Simulation summary

At the a learned potential, in random cells that it relaxed and DFT didn't level, Fe$_3$NiAl$_4$ (space group P4/mmm) (pair: Fe Ni) shows an ordering energy by a learned potential, in cells that it relaxed and DFT didn't of -1 meV per atom.